Computed values

compound & symmetry & functional & remark & enthalpy of formation [eV per atom] \\
\hline
BiSb$_3$SeTe$_5$ & Imm2 & PBEsol & - & -0.03 \\
BaMgAg$_2$In & I-4m2 & PBEsol & - & -0.28 \\
BaMg6Au4 & P-6m2 & r²SCAN & - & -0.58 \\
HfNi$_4$P$_2$ & P4$_2$/mnm & r²SCAN+rVV10 & - & -0.82 \\
La4PSb2As & Cmmm & PBEsol & - & -1.33 \\
MgHf$_2$C & R3m & PET-MAD-S 1.6 (machine-learned potential) & - & -0.56 \\
YIr$_3$AlB & P6$_3$/mmc & LDA & doubtful: it includes the strain energy of another functional's geometry & -0.53 \\
Sc$_5$Pd$_4$Au & P4/mmm & r²SCAN+SOC & doubtful: it includes the strain energy of another functional's geometry & -0.92 \\
Mo$_3$As$_2$P & R32 & SevenNet-l3i5 (machine-learned potential) & - & -0.36 \\
Y$_4$CN & Imma & TM & doubtful: it includes the strain energy of another functional's geometry & -0.79 \\
Ta$_4$Mo$_3$ & C2/m & MACE-MPA-0 (machine-learned potential) & - & -0.17 \\
IrRh$_2$Ni$_2$Al$_5$ & P4/mmm & PET-OMat-S (machine-learned potential) & - & -0.87 \\
Ti$_7$Fe$_4$Co$_2$ & C2/m & r²SCAN & doubtful & -0.18 \\
MoGe$_2$ & P6$_2$22 & HSE06 & doubtful: it includes the strain energy of another functional's geometry & -0.13 \\
V$_3$Cr$_2$ & I4/mmm & optB86b-vdW & doubtful: it includes the strain energy of another functional's geometry & -0.07 \\
KTlInF7 & Amm2 & LDA & doubtful: it includes the strain energy of another functional's geometry & -2.50 \\